Simulation summary

[r²SCAN+rVV10] ordered Cs0.5K2.5As in P3m1: mass per unit volume = 2.60 g/cm3, energy above the lowest-energy combination of other phases = 15 meV/atom, crystal binding energy relative to isolated atoms = 1.90 eV atom⁻¹
[r²SCAN+rVV10] BeSbF5 in C2/m: mean atomic volume = 16.2 Å³/atom